DFT results

Task: estimate the r2SCAN+rVV10 result for the reaction O-H* + Ru(EtCp)2 → O-Ru(EtCp)* + EtCpH (Ru(EtCp)2 = bis(ethylcyclopentadienyl)ruthenium) on Si0.5Ge0.5(100), with OH on each dimer's Si and H on its Ge, on alternate sides of the row (1.22 nm² cell) (remark: one random arrangement of the alloy).
Answer: zero-point correction to the transition-state energy (relative to the separated reactants) -0.01 eV

Q: What does r2SCAN+rVV10 give for the reaction O-H* + InMe3 → O-InMe2* + CH4 (InMe3 = trimethylindium) at a full inhibitor layer of aniline (bound by aniline + OH* → C6H6N* + H2O; 4.5 per nm²) on amorphous Al2O3 with 7.2 OH per nm² (1.11 nm² cell) (remark: one patch of a glass that a learned potential made; the slab has a lower form)?
A: The Bader charge of the reacting O atom at the transition state is -1.58 e, the Bader charge of the reacting H atom at the transition state is 0.50 e, the Bader charge of the reacting In atom at the transition state is 1.36 e and the Bader charge of the reacting C atom at the transition state is -0.51 e.